{"compound": "VAu", "space_group": "No. 11", "method": "DFT (PBEsol)", "lowest optical phonon at the zone centre (negative if imaginary) [cm⁻¹]": 35.93}
{"compound": "Sc3NiAl5", "space_group": "P-62m", "method": "DFT (PBEsol)", "lowest optical phonon at the zone centre (negative if imaginary) [cm⁻¹]": 159.0}
{"compound": "Fe3Co2Ni7", "space_group": "No. 5", "method": "MEAM (force field)", "lowest optical phonon at the zone centre (negative if imaginary) [cm⁻¹]": 129.8}
{"compound": "Sr2ZnNBi", "space_group": "No. 11", "method": "PET-MAD-S 1.6+D3(BJ) (machine-learned potential)", "lowest optical phonon at the zone centre (negative if imaginary) [cm⁻¹]": 49.48}
{"compound": "Zr5Ru", "space_group": "No. 123", "method": "DFT (PBEsol)", "lowest optical phonon at the zone centre (negative if imaginary) [cm⁻¹]": 72.71}
{"compound": "Ta3Ni2", "space_group": "No. 139", "method": "EAM (force field)", "lowest optical phonon at the zone centre (negative if imaginary) [cm⁻¹]": 84.10}
{"compound": "FeCo5Ni2", "space_group": "No. 139", "method": "EAM (force field)", "lowest optical phonon at the zone centre (negative if imaginary) [cm⁻¹]": 146.2}
{"compound": "BaZnAl3", "space_group": "No. 119", "method": "MACE-MPA-0 (machine-learned potential)", "lowest optical phonon at the zone centre (negative if imaginary) [cm⁻¹]": 51.36}
{"compound": "MnNiN2", "space_group": "I-42d", "method": "DFT (PBEsol)", "lowest optical phonon at the zone centre (negative if imaginary) [cm⁻¹]": -48.31}
{"compound": "Ir3Ni7", "space_group": "C2/m", "method": "DFT (PBEsol)", "lowest optical phonon at the zone centre (negative if imaginary) [cm⁻¹]": 94.81}
{"compound": "CoPt3Ni2", "space_group": "No. 12", "method": "SevenNet-l3i5 (machine-learned potential)", "lowest optical phonon at the zone centre (negative if imaginary) [cm⁻¹]": 12.10}
{"compound": "ordered TlCl0.6Br0.4", "space_group": "No. 12", "method": "PET-OMat-S (machine-learned potential)", "lowest optical phonon at the zone centre (negative if imaginary) [cm⁻¹]": 13.16}
{"compound": "SrLa4Te5", "space_group": "No. 139", "method": "MACE-MPA-0 (machine-learned potential)", "lowest optical phonon at the zone centre (negative if imaginary) [cm⁻¹]": 25.49}
{"compound": "CrNi5", "space_group": "No. 189", "method": "SevenNet-l3i5 (machine-learned potential)", "lowest optical phonon at the zone centre (negative if imaginary) [cm⁻¹]": 148.0}
{"compound": "BeHg2Te3", "space_group": "No. 36", "method": "DFT (PBEsol)", "lowest optical phonon at the zone centre (negative if imaginary) [cm⁻¹]": 23.62}
{"compound": "BaScSn", "space_group": "No. 129", "method": "MACE-MPA-0 (machine-learned potential)", "lowest optical phonon at the zone centre (negative if imaginary) [cm⁻¹]": 57.20}
{"compound": "Ca3CuIn3Si2", "space_group": "No. 189", "method": "DFT (PBEsol)", "lowest optical phonon at the zone centre (negative if imaginary) [cm⁻¹]": 84.18}
{"compound": "ScAuIn", "space_group": "No. 189", "method": "DFT (PBEsol)", "lowest optical phonon at the zone centre (negative if imaginary) [cm⁻¹]": 66.15}
{"compound": "VMnFeCo", "space_group": "No. 216", "method": "SevenNet-l3i5 (machine-learned potential)", "lowest optical phonon at the zone centre (negative if imaginary) [cm⁻¹]": 124.6}
{"compound": "Y8ZnAl2", "space_group": "No. 12", "method": "SevenNet-l3i5 (machine-learned potential)", "remark": "doubtful: it relaxed to a cell whose proportions differ from the given one's by over 8%", "lowest optical phonon at the zone centre (negative if imaginary) [cm⁻¹]": 25.98}
{"compound": "CoNi2B", "space_group": "Cmcm", "method": "MACE-MPA-0 (machine-learned potential)", "lowest optical phonon at the zone centre (negative if imaginary) [cm⁻¹]": 112.3}
{"compound": "ZrPdIn2", "space_group": "No. 63", "method": "DFT (PBEsol)", "lowest optical phonon at the zone centre (negative if imaginary) [cm⁻¹]": 55.95}
{"compound": "V5Au", "space_group": "No. 65", "method": "MACE-MPA-0 (machine-learned potential)", "lowest optical phonon at the zone centre (negative if imaginary) [cm⁻¹]": 92.88}
{"compound": "VMnGa", "space_group": "No. 107", "method": "MACE-MPA-0 (machine-learned potential)", "lowest optical phonon at the zone centre (negative if imaginary) [cm⁻¹]": 133.0}
{"compound": "Co3Zn", "space_group": "R-3m", "method": "SevenNet-l3i5 (machine-learned potential)", "lowest optical phonon at the zone centre (negative if imaginary) [cm⁻¹]": 73.84}
{"compound": "RbScO2", "space_group": "No. 122", "method": "DFT (PBEsol)", "lowest optical phonon at the zone centre (negative if imaginary) [cm⁻¹]": 70.75}
{"compound": "TiSn4Se10", "space_group": "No. 12", "method": "rVV10", "lowest optical phonon at the zone centre (negative if imaginary) [cm⁻¹]": -97.50}
{"compound": "Mn2Fe5Co", "space_group": "No. 156", "method": "MACE-MPA-0 (machine-learned potential)", "lowest optical phonon at the zone centre (negative if imaginary) [cm⁻¹]": 48.28}
{"compound": "La3Au2Ag3", "space_group": "No. 189", "method": "PET-MAD-S 1.6 (machine-learned potential)", "lowest optical phonon at the zone centre (negative if imaginary) [cm⁻¹]": 51.81}
{"compound": "PdFeTe2", "space_group": "No. 164", "method": "DFT (PBEsol)", "lowest optical phonon at the zone centre (negative if imaginary) [cm⁻¹]": 75.30}
{"compound": "NaLiNb2Se4", "space_group": "P-3m1", "method": "DFT (PBEsol)", "lowest optical phonon at the zone centre (negative if imaginary) [cm⁻¹]": 43.93}
{"compound": "Fe5Al2", "space_group": "R-3m", "method": "DFT (PBEsol)", "lowest optical phonon at the zone centre (negative if imaginary) [cm⁻¹]": 161.2}